Compound; Space group; System; Theory; Isotropic hyperfine parameter a for ¹⁷O [MHz]; Anisotropic ¹⁷O hyperfine coupling constant b (A∥ = a + 2b) [MHz]; ¹⁷O quadrupole coupling constant [MHz]; Local spin population from Voronoi analysis [electrons]
monoclinic HfO₂; -; substitutional tungsten on the hafnium site paired with substitutional barium on the hafnium site, charge -1, spin 1/2, about C1 symmetry, nucleus: O with 1 W at 1.92 Å and 2 Hf at 2.09 to 2.19 Å, 1.92 Å from the atom with the most spin; DD-PBE0 on HSE06 geometries; -3.28; -9.47; -2.11; 0.064
α-Al2O3; R-3c; Ga on Al's site next to a vacancy of O, charge -1, spin 1/2, about C1 symmetry, nucleus: O with 3 Al at 1.82 to 1.91 Å and 1 Ga at 2.18 Å, 2.18 Å from the atom with the most spin; PBEsol on HSE06 geometries; -45.7; -3.83; 1.76; 0.031